DFT results

Within PBE, Li4AgAuF10 (space group Amm2) is found to have a highest zone-centre vibration of the computed cell of 629.1 cm⁻¹. Within r2SCAN, GaBNP (space group P3m1) is found to have a highest zone-centre vibration of the computed cell of 868.8 cm⁻¹. Within MACE-MPA-0 (machine-learned potential), InAgCs2Br5Cl (space group I4mm) is found to have a highest zone-centre vibration of the computed cell of 198.6 cm⁻¹. A sheet of Sb2STe2 was studied in PBEsol, where its highest zone-centre vibration of the computed cell equals 228.6 cm⁻¹.